DFT results

GGA-PBE run on Ba2PCl (R-3m, No. 166), O dopant on a Cl site (O(Cl)), 25% O finished: computed largest energy gap near the Fermi level = 1.065 eV, computed HOMO-LUMO gap = 0.000 eV
DFT-LDA run on MoSeTe (Pm, No. 6) (remark: doubtful: it includes the strain energy of another functional's geometry) finished: ΔEf = -0.49 eV atom⁻¹
rev-vdW-DF2 run on HfWMo2SeTe7 (Pm, No. 6) finished: volume per atom = 25.7 Å³/atom
DFT-LDA run on ordered Sn0.5Ge0.5Se2 (P2/m, No. 10), nanosheet, 2 layers (remark: doubtful) finished: density of states N(E) averaged over approximately EF ± 0.2 eV = 0.133 states/eV per atom